crystal; symmetry; method; result
BiLaO2Cl2; P4mm; DFT (r2SCAN); "electron DOS mass mde 0.34 m₀; effective density of states in the conduction band at 300 K 5.1e+18 per cm³; spacing of the two lowest CBs 1.33 eV; mh* 1.9 m₀; density of states effective mass of holes 4.5 m₀; effective DOS Nv (T = 300 K) 2.4e+20 per cm³"
V2WCr3; Cmmm; DFT (r2SCAN); "saturation magnetic polarisation Js 0.20 T; degree of spin polarisation at the Fermi energy -55 %"
RhK3Cl6; P2_1/c; DFT (r2SCAN); r2SCAN-calculated gap in the absence of spin-orbit effects 2.06 eV
Fe4La7C9; C2/m; DFT (r2SCAN); maximum spin moment within an atomic sphere 1.59 μB
SnPdSm; Pnma; DFT (r2SCAN); "ε″ (interband, 3 eV) 10; ε″ (interband, 5 eV) 7.8"
Al2Pd; Pnma; DFT (r2SCAN); volume 14.9 Å3/atom
Bi4Sc2Ba3; C2/m; r2SCAN+rVV10; "ε″ (interband, 3 eV) 9.7; ε″ (interband, 5 eV) 8.1"
GaNiMgSc; F-43m; DFT (r2SCAN); volume 16.2 Å3/atom
Al4ZnAg7; C2/m; DFT (r2SCAN); "spectral width of the indefinite-permittivity range 0.00 eV; average interband contribution to Im(ε) in the 800–2500 nm range 22"
Sn2In3; R-3m; DFT (r2SCAN); "In–In nearest-neighbor distance 3.34 Å; Sn–Sn nearest-neighbor distance 3.34 Å"
In4PdCa5; P4/mmm; DFT (r2SCAN); "shear elastic modulus 20.4 GPa; Young's modulus 52.7 GPa; Poisson's ratio ν 0.29; mass density 4.75 g/cm3; bulk modulus under hydrostatic loading 41.6 GPa; universal anisotropy index A^U 1.8"
GaCo3Sc2; R-3m; DFT (r2SCAN); E_f -0.39 eV/atom